layer of Cl adatoms on the Si-terminated (110) surface of Mo$_5$Si$_3$, 1.01 nm² cell; optB88-vdW//rev-vdW-DF2 (remark: not checked against measurements); average formation energy per adsorbate at a coverage of 1.0 nm⁻², relative to gas-phase Cl$_2$: -2.50 eV; average formation energy per adsorbate at a coverage of 2.0 nm⁻², relative to gas-phase Cl$_2$: -2.48 eV; average formation energy per adsorbate at a coverage of 3.0 nm⁻², relative to gas-phase Cl$_2$: -2.45 eV; average formation energy per adsorbate at a coverage of 5.0 nm⁻², relative to gas-phase Cl$_2$: -2.26 eV; average formation energy per adsorbate at a coverage of 6.0 nm⁻², relative to gas-phase Cl$_2$: -2.20 eV; average formation energy per adsorbate at a coverage of 7.0 nm⁻², relative to gas-phase Cl$_2$: -2.11 eV
SiCl adsorbed on Si-terminated tetragonal MoSi$_2$(112), 1.24 nm² cell; optB88-vdW//rev-vdW-DF2 (remark: not checked against measurements); ΔE$_f$ per adsorbate at θ = 0.8 nm⁻² (ref. SiH$_4$(g), HCl(g), H$_2$(g)): -0.98 eV; ΔE$_f$ per adsorbate at θ = 9.7 nm⁻² (ref. SiH$_4$(g), HCl(g), H$_2$(g)): -1.03 eV
N-terminated (10$\bar{1}$1) surface of ε-phase TaN with a layer of adsorbed O atoms, 1.12 nm² cell; r2SCAN+rVV10//rev-vdW-DF2 (remark: not checked against measurements; the surface itself rearranges; lies above a mixture of thinner and denser layers in rev-vdW-DF2); average formation energy per adsorbate at a coverage of 14.3 nm⁻², relative to gas-phase O$_2$: -3.27 eV
adsorbed CHC on the (10$\bar{1}$5) surface of ruthenium, 1.35 nm² cell; rev-vdW-DF2; ΔE$_f$ per adsorbate at 8.9 nm^-2 vs. CH$_4$(g) and H$_2$(g), mean: 2.14 eV
(110) facet of IrAl, Al/Ir-terminated, with adsorbed CH$_3$C, 1.02 nm² cell; rev-vdW-DF2 (remark: not checked against measurements; at best metastable in rev-vdW-DF2; a forced packing, past saturation; lies above a mixture of thinner and denser layers in rev-vdW-DF2); ΔE$_f$ per adsorbate at 10.8 nm^-2 vs. CH$_4$(g) and H$_2$(g), mean: 2.89 eV
an adlayer of OH on Pt(111), 1.29 nm² cell; RPBE//rev-vdW-DF2; ΔE$_f$ per adsorbate at 17.1 nm^-2 vs. H$_2$O(g) and H$_2$(g), mean: 1.36 eV
an adlayer of CH3CH(CH3)O on N/Ti-terminated TiN(100), 1.07 nm² cell; rev-vdW-DF2 (remark: not checked against measurements; lies above a mixture of thinner and denser layers in rev-vdW-DF2); ΔE$_f$ per adsorbate at θ = 1.9 nm⁻² (ref. CH$_4$(g), H$_2$O(g), H$_2$(g)): 0.78 eV; ΔE$_f$ per adsorbate at θ = 2.8 nm⁻² (ref. CH$_4$(g), H$_2$O(g), H$_2$(g)): 0.74 eV
an adlayer of Cp on Si-terminated ZrSi2(021) (axes c < a < b), 1.53 nm² cell; rev-vdW-DF2 (remark: not checked against measurements); ΔE$_f$ per adsorbate at 4.6 nm^-2 vs. CH$_4$(g) and H$_2$(g), mean: 5.67 eV; ΔE$_f$ per adsorbate at 5.2 nm^-2 vs. CH$_4$(g) and H$_2$(g), mean: 5.88 eV
an adlayer of NiCp on Ni-terminated δ-Ni2Si(100) (axes b < a < c), 1.57 nm² cell; RPBE//rev-vdW-DF2 (remark: not checked against measurements; lies above a mixture of thinner and denser layers in rev-vdW-DF2); adlayer formation energy per adsorbate at 1.9/nm², with bulk Ni, gaseous CH$_4$ and gaseous H$_2$ as reference states: 6.02 eV; adlayer formation energy per adsorbate at 5.1/nm², with bulk Ni, gaseous CH$_4$ and gaseous H$_2$ as reference states: 7.40 eV
layer of C* adatoms on Si-terminated TiSi(210) (axis convention b < c < a), 0.97 nm² cell; RPBE//rev-vdW-DF2 (remark: not checked against measurements; the surface itself rearranges; at best metastable in rev-vdW-DF2); ΔE$_f$ per adsorbate at 10.3 nm^-2 vs. CH$_4$(g) and H$_2$(g), mean: 2.59 eV
OH/RhSi(011) adlayer system with Si termination (MnP-type, b < a < c), 1.58 nm² cell; rev-vdW-DF2 (remark: not checked against measurements; the surface itself rearranges; at best metastable in rev-vdW-DF2); ΔE$_f$ per adsorbate at 13.9 nm^-2 vs. H$_2$O(g) and H$_2$(g), mean: -0.62 eV
layer of Cl adatoms on the Si-terminated (110) surface of Mo$_3$Si, 1.35 nm² cell; RPBE//rev-vdW-DF2 (remark: not checked against measurements); average formation energy per adsorbate at a coverage of 0.7 nm⁻², relative to gas-phase Cl$_2$: -1.58 eV; average formation energy per adsorbate at a coverage of 3.0 nm⁻², relative to gas-phase Cl$_2$: -1.57 eV; average formation energy per adsorbate at a coverage of 4.4 nm⁻², relative to gas-phase Cl$_2$: -1.55 eV; average formation energy per adsorbate at a coverage of 5.9 nm⁻², relative to gas-phase Cl$_2$: -1.55 eV; average formation energy per adsorbate at a coverage of 7.4 nm⁻², relative to gas-phase Cl$_2$: -1.51 eV; average formation energy per adsorbate at a coverage of 8.9 nm⁻², relative to gas-phase Cl$_2$: -1.39 eV
adlayer of acac on Ni/Si-terminated NiSi(010) (axes b < a < c), 1.16 nm² cell, acac: acetylacetonate; r2SCAN+rVV10//rev-vdW-DF2 (remark: not checked against measurements; at best metastable in rev-vdW-DF2; a forced packing, past saturation); ΔE$_f$ per adsorbate at θ = 5.2 nm⁻² (ref. CH$_4$(g), H$_2$O(g), H$_2$(g)): 5.74 eV
an adlayer of atomic O on Al/Ni-terminated NiAl(110), 0.94 nm² cell; rev-vdW-DF2 (remark: not checked against measurements); average formation energy per adsorbate at a coverage of 1.1 nm⁻², relative to gas-phase O$_2$: -3.22 eV; average formation energy per adsorbate at a coverage of 4.3 nm⁻², relative to gas-phase O$_2$: -3.57 eV; average formation energy per adsorbate at a coverage of 8.5 nm⁻², relative to gas-phase O$_2$: -3.55 eV
an adlayer of atomic Br on Mo(321), 1.11 nm² cell; optB88-vdW//rev-vdW-DF2 (remark: a forced packing, past saturation); average formation energy per adsorbate at a coverage of 12.6 nm⁻², relative to gas-phase Br$_2$: -1.58 eV
(110) facet of CoAl, Al/Co-terminated, with adsorbed OH, 0.91 nm² cell; optB88-vdW//rev-vdW-DF2 (remark: not checked against measurements; the surface itself rearranges; at best metastable in rev-vdW-DF2); ΔE$_f$ per adsorbate at 15.4 nm^-2 vs. H$_2$O(g) and H$_2$(g), mean: -0.91 eV
adsorbed SiF on the Ru/Si-terminated (110) surface of CsCl-type RuSi, 0.97 nm² cell; rev-vdW-DF2 (remark: not checked against measurements; the surface itself rearranges; at best metastable in rev-vdW-DF2; a forced packing, past saturation); ΔE$_f$ per adsorbate at θ = 15.4 nm⁻² (ref. HF(g), SiH$_4$(g), H$_2$(g)): -0.94 eV
layer of F adatoms on the Si-terminated (111) surface of CoSi$_2$, 1.12 nm² cell; optB88-vdW//rev-vdW-DF2 (remark: not checked against measurements; the surface itself rearranges); average formation energy per adsorbate at a coverage of 13.5 nm⁻², relative to gas-phase F$_2$: -3.85 eV
CH-covered Mo/N-terminated β-Mo$_2$N(001) surface, 1.08 nm² cell; rev-vdW-DF2 (remark: not checked against measurements); ΔE$_f$ per adsorbate at 0.9 nm^-2 vs. CH$_4$(g) and H$_2$(g), mean: 0.33 eV; ΔE$_f$ per adsorbate at 3.7 nm^-2 vs. CH$_4$(g) and H$_2$(g), mean: 0.55 eV; ΔE$_f$ per adsorbate at 5.6 nm^-2 vs. CH$_4$(g) and H$_2$(g), mean: 0.69 eV
acac-covered Ir(211), 1.82 nm² cell, acac: acetylacetonate; r2SCAN+rVV10//rev-vdW-DF2 (remark: not checked against measurements; lies above a mixture of thinner and denser layers in rev-vdW-DF2); ΔE$_f$ per adsorbate at θ = 3.3 nm⁻² (ref. CH$_4$(g), H$_2$O(g), H$_2$(g)): 4.59 eV
layer of F adatoms on the Si-terminated (10$\bar{1}$2) surface of TaSi$_2$, 1.53 nm² cell; rev-vdW-DF2 (remark: not checked against measurements; the surface itself rearranges); average formation energy per adsorbate at a coverage of 9.8 nm⁻², relative to gas-phase F$_2$: -3.92 eV; average formation energy per adsorbate at a coverage of 11.8 nm⁻², relative to gas-phase F$_2$: -3.87 eV
an adlayer of CH3O on Al-terminated Al3Ti(110), 1.4 nm² cell; optB88-vdW//rev-vdW-DF2 (remark: not checked against measurements; the surface itself rearranges; at best metastable in rev-vdW-DF2; may be far too high, as forms that rebuild the surface were set aside); ΔE$_f$ per adsorbate at θ = 13.6 nm⁻² (ref. CH$_4$(g), H$_2$O(g), H$_2$(g)): 0.23 eV
adlayer of atomic H on Al/Cu-terminated θ-CuAl2(101), 1.41 nm² cell; optB88-vdW//rev-vdW-DF2 (remark: not checked against measurements; lies above a mixture of thinner and denser layers in rev-vdW-DF2); average formation energy per adsorbate at a coverage of 8.5 nm⁻², relative to gas-phase H$_2$: -0.11 eV
an adlayer of SiCl on Si-terminated IrSi(011) (axes b < a < c), 1.57 nm² cell; optB88-vdW//rev-vdW-DF2 (remark: not checked against measurements; at best metastable in rev-vdW-DF2); ΔE$_f$ per adsorbate at θ = 8.9 nm⁻² (ref. SiH$_4$(g), HCl(g), H$_2$(g)): -1.51 eV